First-principles data

crystal & symmetry & system & method & result \\
\hline
hexagonal ordered Hf0.5Zr0.5N & P-6m2, #187 & ε_biax = -3.6% in the (0001) plane & LDA+SOC & calculated energy gap 0.00 eV \\
orthorhombic ordered In0.5Ga0.5As & Aem2, #39 & - & DFT (r2SCAN) & lattice constant a 8.348 Å; length of lattice vector b 8.325 Å; c-axis lattice parameter 11.73 Å; mass per unit volume 5.450 g/cm^3; average distance from each atom to its closest neighbor 2.500 Å; shortest bond length from Ga to its first coordination sphere 2.455 Å \\